1. hexagonal Co₃Si in P6₃/mmc, hexagonal, Cu on the Co site, on 1 of 18 sublattice sites: PBEsol substitution energy E_sub 0.54 eV
2. tetragonal CaMn₄Al₈ in I4/mmm, tetragonal, Ni on the Mn site, dopant: Ni, 25%: r2SCAN density of states within about 0.4 eV of the Fermi energy 0.438 states/eV per atom, spin polarization near the Fermi level -29.42 %, M_tot per cell 8.926 Bohr magnetons, maximum local spin moment 3.245 Bohr magnetons
3. tetragonal Pt₂NiAg in P4/mmm, tetragonal: PBEsol (remark: without LO-TO splitting) maximum zone-center phonon frequency (no LO-TO splitting) 250 cm-1
4. triclinic Ag₂ZnAsSe₃S in P1, triclinic: PET-MAD-S 1.6 (machine-learned potential) polycrystalline transverse sound velocity 1.356 km/s, elastic Debye temperature θD 157.0 K
5. (101)-oriented tetragonal Ta₃W₄ surface in I4/mmm, tetragonal, thickness t = 9.5 Å: PBEsol γ_surf 3.87 J m⁻²
6. (101̄0)-oriented hexagonal Mg₃PtGa₃Ge₂ surface in P6̄2m, hexagonal, thickness t = 5.8 Å: r2SCAN vacuum work function 4.21 eV
7. monoclinic VSeSH in Pm, monoclinic: MACE-MPA-0+D3(BJ) (machine-learned potential) formation energy per atom -0.64 eV per atom
8. monoclinic ScBi₃O₆ in P2₁/c, monoclinic, neutral O vacancy (site 1 of 3), 40 atoms per supercell: r2SCAN mean outward relaxation of the nearest neighbours around the defect -0.199 Å, maximum host-atom displacement Δr_max 0.680 Å
9. orthorhombic CdZnSeTe in I2₁2₁2₁, orthorhombic, Sb on the Se site (site 2 of 2), on 1 of 8 sublattice sites: r2SCAN (remark: doubtful) substitution energy E_sub 2.06 eV
10. triclinic CdSnSe₂ in P1̄, triclinic, neutral Sn vacancy (site 1 of 2), 24 atoms per supercell: B3LYP theoretical maximum bandgap in the neighbourhood of the Fermi energy 0.594 eV, theoretical energy separation between the highest filled and lowest empty states 0.594 eV
11. orthorhombic SrPd₄Si in Pmma, orthorhombic, neutral Sr vacancy, 24 atoms per supercell: HSE03 density of states within about 0.4 eV of the Fermi energy 0.311 states/eV per atom
12. tetragonal TiPtAuCu in I4̄m2, tetragonal: HSE06 density of states within about 0.4 eV of the Fermi energy 0.431 states/eV per atom
13. monoclinic bismuth orthotantalate (BiTaO₄) in Cm, monoclinic, (010)-oriented surface, thickness t = 7.9 Å: HISS ionization energy 7.80 eV
14. Ag2PdCoF6 in P-1, (110) surface, 6.4 Å film: PBEsol+U total magnetic moment per atom 0.30 μB/atom
15. (010)-oriented monoclinic MgSiPAs surface in Cc, monoclinic, thickness t = 8.3 Å: SCAN (remark: doubtful: it includes the strain energy of another functional's geometry) γ_surf 0.85 J m⁻²
16. (110)-oriented cubic TiRu₂Ge surface in Fm3̄m, cubic, thickness t = 8.5 Å: HSE06 (remark: doubtful: it includes the strain energy of another functional's geometry) γ_surf 2.69 J m⁻²
17. monoclinic Cd₂Hg₃STe₄ in Cm, monoclinic: r2SCAN theoretical energy gap 0.00 eV
18. monoclinic Pt₂Te₃ in C2/m, monoclinic, Zn on the Pt site (next to 6 Te), on 1 of 12 sublattice sites: HSE06 substitution energy E_sub 1.34 eV
19. (100)-oriented tetragonal LaNiBN surface in P4/nmm, tetragonal, thickness t = 3.7 Å: r2SCAN avg. NN distance rNN 1.826 Å, height difference between the highest and lowest nuclei in the film 1.877 Å, separation of the closest pair of atoms 1.427 Å
20. Ti2RhNiSb2 in R3m, (11-20) surface, 6.3 Å film: PET-OMat-S (machine-learned potential) γ_surf 1.34 J m⁻²
21. ScNi2Sb in Fm-3m, (110) surface, 6.5 Å film: r2SCAN vacuum work function 3.96 eV
22. (010)-oriented orthorhombic CrAl surface in Pnma, orthorhombic, thickness t = 4.1 Å: LDA (remark: doubtful) total magnetic moment per atom 0.06 μB/atom
23. MgZr2Sn in I4/mmm, neutral Zr-on-Mg antisite, 36-atom cell: r2SCAN+SOC density of states within about 0.4 eV of the Fermi energy 0.633 states/eV per atom
24. trigonal BiSb₂₃Te₂₄ in P3m1, trigonal: r2SCAN+D3(BJ) lattice parameter a 8.603 Å, lattice parameter c 24.26 Å
25. CaAs2 in P21/m: SevenNet-0 (machine-learned potential) (remark: doubtful: it relaxed to a cell whose proportions differ from the given one's by over 8%) B0 41 GPa
26. (001)-oriented tetragonal HfTaGe surface in P4/nmm, tetragonal, thickness t = 14.8 Å: PBEsol vacuum work function 3.10 eV
27. orthorhombic SrZrCu₁₀ in Pmmm, orthorhombic, Zn on the Cu site (site 2 of 5), on 1 of 20 sublattice sites: PBEsol substitution energy E_sub -0.29 eV
28. SrInP in P4/nmm, (100) surface, 4.3 Å film: PBEsol γ_surf 0.74 J m⁻²
29. triclinic Pb₄Sn₂Se₃Te₃ in P1, triclinic: r2SCAN+rVV10 theoretical maximum bandgap in the neighbourhood of the Fermi energy 0.488 eV, theoretical energy separation between the highest filled and lowest empty states 0.488 eV
30. TaWMoCo9 in R3m, Zr substituting for Ta, 1 in 4: BEEF-vdW substitution energy E_sub 0.18 eV
31. triclinic BaBi₂F₁₂ in P1̄, triclinic, O on the F site (site 4 of 6), on 1 of 24 sublattice sites: rVV10 M_tot per cell 1 Bohr magnetons, maximum local spin moment 0.892 Bohr magnetons
32. Zr6RhAs2 in P31m, neutral Zr vacancy (13-fold site), 27-atom cell: r2SCAN density of states within about 0.4 eV of the Fermi energy 0.816 states/eV per atom